DFT results

| Crystal | System | Functional | Remark | Result |
|---|---|---|---|---|
| SiGe (F-43m) with Sn replacing 1.56% of the Si atoms (3.7×10²⁰ cm⁻³) | non-SOC calculation, ordered alloy host at its undoped r2SCAN lattice constants, periodic neutral impurity array | r²SCAN | not checked against measurements | zone-folding-corrected conduction-band group velocity relative to the undoped band's, at the Fermi level that one electron per dopant would give 1; fraction of spectral weight remaining in the unfolded conduction band at the one-electron-per-dopant filling level 99 %; fraction of conduction-band weight on tin at the level one electron per dopant would fill to 0.8 %; CB weight on replaced host atom (undoped, at EF for n = N_dopant) 0.7 % |
| Nb-doped InGaZnO4 (R3m, 25% of Zn sites substituted, 3.1×10²¹ cm⁻³) | crystalline, Ga and Zn in distinct layers, ordered neutral dopants, lattice constants fixed at pristine r2SCAN values, SOC neglected | HSE06 on r2SCAN geometries | not checked against measurements | carrier group velocity at the Fermi surface divided by that of the pristine host band, corrected for the array's zone folding 1.04; band-unfolding weight on the Fermi surface 96 %; fraction of the band's weight on niobium at the Fermi surface 1.4 %; projection of the pristine host band onto the atom the dopant replaces, at the Fermi surface 2.0 % |
| SiGe (F-43m) with P replacing 3.12% of the Si atoms (7.3×10²⁰ cm⁻³) | non-SOC calculation, ordered alloy host at its undoped r2SCAN lattice constants, periodic neutral impurity array | HSE06 on r2SCAN geometries | not checked against measurements | carrier group velocity at the Fermi surface divided by that of the pristine host band, corrected for the array's zone folding 0.95; band-unfolding weight on the Fermi surface 79 %; fraction of the band's weight on phosphorus at the Fermi surface 6.8 %; projection of the pristine host band onto the atom the dopant replaces, at the Fermi surface 1.5 % |
| SnO2 (P42/mnm) with Nb on 4.17% of the Sn sites (1.1×10²¹ cm⁻³) | periodic array of neutral dopants, at the undoped r2SCAN lattice, no spin-orbit coupling | LAK on r2SCAN geometries | not checked against measurements; dopant states pin the Fermi level, so the carrier count is an estimate | band velocity relative to the undoped band's (corrected for the array's band folding, conduction band, at the level that 0.5 electrons per dopant would reach) 0.96; spectral weight kept by the unfolded band (conduction band, at the level that 0.5 electrons per dopant would reach) 96 %; share of the band on Nb (conduction band, at the level that 0.5 electrons per dopant would reach) 0.4 %; share of the band on the replaced atom before doping (conduction band, at the level that 0.5 electrons per dopant would reach) 2.4 % |
| Ge (Fd-3m) with Tl on 0.781% of the Ge sites (3.4×10²⁰ cm⁻³) | periodic array of neutral dopants, at the undoped r2SCAN lattice, no spin-orbit coupling, conduction band edge taken at L | r²SCAN | not checked against measurements | carrier group velocity at the Fermi surface divided by that of the pristine host band, corrected for the array's zone folding 0.96; band-unfolding weight on the Fermi surface 84 %; fraction of the band's weight on thallium at the Fermi surface 4.0 %; projection of the pristine host band onto the atom the dopant replaces, at the Fermi surface 0.8 % |
| ZnO (P63mc) with Ti on 6.25% of the Zn sites (2.6×10²¹ cm⁻³) | periodic array of neutral dopants, at the undoped r2SCAN lattice, no spin-orbit coupling | HSE06 on r2SCAN geometries | not checked against measurements | carrier group velocity at the Fermi surface divided by that of the pristine host band, corrected for the array's zone folding 1.01; band-unfolding weight on the Fermi surface 94 %; fraction of the band's weight on titanium at the Fermi surface 3.4 %; projection of the pristine host band onto the atom the dopant replaces, at the Fermi surface 2.7 % |
| Sb-substituted ZnO (P63mc, Zn-site dopant fraction 2.08%, dopant density 8.8×10²⁰ cm⁻³) | neutral dopants in a periodic supercell, lattice constants fixed at the undoped r2SCAN values, 3m site symmetry, without SOC | TASK on r2SCAN geometries | not checked against measurements; another form is close in energy, and other methods may prefer it | carrier group velocity at the Fermi surface divided by that of the pristine host band, corrected for the array's zone folding 0.89; band-unfolding weight on the Fermi surface 84 %; fraction of the band's weight on antimony at the Fermi surface 4.6 %; projection of the pristine host band onto the atom the dopant replaces, at the Fermi surface 1.0 % |
| Ga-doped 4H-SiC (P6₃mc, 1.0×10²¹ cm⁻³, 2.08% of C sites substituted) | charge-neutral periodic doping, hexagonal site bonded to 4 silicon atoms, cell fixed to the undoped r2SCAN lattice, dopant site symmetry 3m, no spin-orbit interaction | HSE06 on r2SCAN geometries | not checked against measurements; another form is close in energy, and other methods may prefer it | band velocity relative to the undoped band's (corrected for the array's band folding, valence band, at the level that one hole per dopant would reach) 0.78; unfolded VB spectral weight retention at the one-hole-per-dopant level 73 %; share of the band on Ga (valence band, at the level that one hole per dopant would reach) 1.1 %; share of the band on the replaced atom before doping (valence band, at the level that one hole per dopant would reach) 1.6 % |